First-principles data

In3P2As(010) surface [Imm2], 19.2 Å thick layer; PBE+D3(BJ); calculated bandgap: 0.57 eV
WSTe [R3m], ultrathin sheet, 2 layers thick; PBE0@PBE; calculated bandgap: 1.28 eV
Ga3AlN2P2 [Cm], (010) surface, 5.3 Å film; HSE06@PBE; calculated bandgap: 1.91 eV
SnGeSi(010) surface [Cm], d_slab = 8.4 Å, hydrogen termination; PBE; calculated bandgap: 1.07 eV